Computed values

compound; symmetry; system; method; result
Be3Zn3S5Se; P3m1; +2% biaxial strain in the (0001) plane; r2SCAN; "length of lattice vector a 3.730 Å; c lattice constant 17.94 Å; calculated density 3.552 g cm⁻³; average nearest-neighbor distance 2.213 Å; minimum first-shell coordination distance d_min of Zn 2.310 Å; longest Zn bond length in the first coordination shell 2.380 Å"
ordered InP₀.₇₅Sb₀.₂₅; Amm2; under biaxial strain of +0.75% in the (100) plane; r2SCAN; "length of lattice vector a 4.266 Å; b-axis lattice constant 8.659 Å; c lattice constant 12.24 Å; calculated density 4.949 g cm⁻³; average nearest-neighbor distance 2.602 Å; minimum first-shell coordination distance d_min of In 2.558 Å"
SnAu₂Sc; P4/mmm; -; LDA; lowest optical-branch frequency at the BZ center (negative for an imaginary mode) 62.02 cm^-1
PbCa₄Te₅; I4/mmm; sheared by +5.4% between the [100] and [001] axes; r2SCAN; lowest optical-branch frequency at the BZ center (negative for an imaginary mode) 28.74 cm^-1